First-principles data

crystal & space group & system & method & result \\
\hline
Sc2H2FBr3 & No. 156 & - & LDA & theoretical smallest valence-to-conduction band gap at the same k-point 2.886 eV \\
Al2GeSe & No. 122 & - & MS1 & hole effective mass mh* harmonically averaged over directions 0.570 m0 \\
Sr3Bi2Se6 & No. 166 & - & BEEF-vdW & electron effective mass 0.27 m0 \\
α-PbO & No. 129 & - & rVV10 & electron effective mass 0.30 m0 \\
ZrRh4Ga3 & No. 166 & +1% (0001) biaxial strain & PBEsol & DOS near EF (about ±0.2 eV) 0.585 states/eV per atom; energy difference ΔE with respect to the unstrained lattice 2.480 meV/atom; average in-plane normal stress (+ tensile, − compressive) 3.069 GPa \\
ZrZnInAl & No. 47 & - & PET-OMat-S (machine-learned potential) & ΔEf -0.4 eV atom⁻¹ \\
LaTlS2 & No. 166 & - & r²SCAN & average volume per atom 29 Å^3/atom \\
ZrAu7 & No. 225 & - & PET-OMat-S (machine-learned potential) & average volume per atom 18 Å^3/atom \\